Formula  Symmetry  Case  Theory  Density of states within about 0.4 eV of the Fermi level [states/eV per atom]
AlB2-type TaB2  P6/mmm  W substituting for Ta, 1 in 8  LAK  0.297